Calculations on InGaScAlO6 in R3, no. 146 with DFT-PBE (remark: doubtful: it includes the strain energy of another functional's geometry) yield an excess enthalpy over a mechanical mixture of R3 InGaAl2O6 and R3 InGaSc2O6 of -2.526 meV/atom.